Computed values

We ran DFT (r2SCAN) on monoclinic AsFe$_2$Te$_3$ [Pm, monoclinic] and found that its volume dependence of the magnetic moment, ∂ln m/∂ln V is 4.87 and its K is 80.7 GPa.

When orthorhombic BeCrCs$_2$S$_4$ [Fddd, orthorhombic] is calculated with r2SCAN+rVV10, the average Bader volume of Cs is 37.8 Å3, the average Bader volume of Be is 2.0 Å3, the average Bader volume of Cr is 10.3 Å3 and the average Bader volume of S is 34.4 Å3.

When monoclinic Ag$_2$As$_2$O$_7$ [C2/c, monoclinic] is calculated with DFT (r2SCAN), the energy offset ΔE to the next same-spin valence band is 0.00 eV.

We ran DFT (r2SCAN) on tetragonal ordered Rb$_{0.5}$K$_{0.5}$ClF [I4mm, tetragonal] and found that its EFG tensor eigenvalue V$_{zz}$ for Rb is 3.78 ×10²¹ V/m², its electric field gradient asymmetry η at the rubidium nucleus is 0.00, its unsigned quadrupole coupling constant (QCC) of Rb is 12.2 MHz, its highest nuclear quadrupole resonance frequency of rubidium is 6.11 MHz, its EFG tensor eigenvalue V$_{zz}$ for K is 0.41 ×10²¹ V/m² and its electric field gradient asymmetry η at the potassium nucleus is 0.00.

We ran DFT (r2SCAN) on cubic Ga$_{12}$PtSc$_4$ [Im$\bar{3}$m, cubic] and found that its EFG tensor eigenvalue V$_{zz}$ for Sc is 2.45 ×10²¹ V/m², its electric field gradient asymmetry η at the scandium nucleus is 0.00, its unsigned quadrupole coupling constant (QCC) of Sc is 13.0 MHz, its highest nuclear quadrupole resonance frequency of scandium is 2.79 MHz and its EFG tensor eigenvalue V$_{zz}$ for Pt is 0.00 ×10²¹ V/m².

We ran DFT (r2SCAN) on monoclinic Cd$_2$Na$_3$O$_6$Os [C2/m, monoclinic] and found that its distance to the convex hull is 0.0 meV atom⁻¹, its atomisation energy per atom is 4.03 eV atom⁻¹, its ρ$_{calc}$ is 6.49 g/cc and its SOC-corrected formation energy is -1.486 eV atom⁻¹.

We ran DFT (r2SCAN) on T-La2CuO4 [I4/mmm] and found that its shear modulus is 68.1 GPa, its Young's modulus of elasticity is 179 GPa, its Poisson coefficient is 0.32, its ρ$_{calc}$ is 7.14 g/cc, its K is 161 GPa and its A^U is 0.42. In the lab, La2CuO4 (Cmce) shows a shear modulus of 62.92 GPa (ceramic, corrected to zero porosity), a Young's modulus of 161.1 GPa (ceramic, corrected to zero porosity), a density of 7.03 g/cm³ (single crystal, annealed in N2) and a bulk modulus of 113 GPa (single crystal, 297 K, from the measured stiffnesses, resonant ultrasound).

When K2Pt3PuO12 [R-3m] is calculated with DFT (r2SCAN), the shortest Pt–O distance is 1.95 Å, the shortest Pu–O distance is 1.99 Å and the shortest K–O distance is 2.89 Å.